DFT results

Crystal & Case & Functional & Mean Mg–OH bond distance [Å] & Mean Mg–O(water) bond distance [Å] & Mean number of solute–H···OH₂ hydrogen bonds to the outer waters & Mean number of HOH···solute hydrogen bonds from the outer waters \\
\hline
[Mg(OH)$_{2}$(H$_{2}$O)$_{4}$] in aqueous solution & six-coordinate octahedral, total spin 0 & B3LYP-D4/C-PCM with 12 explicit outer waters & 2.030 & 2.167 & 9 & 6.5 \\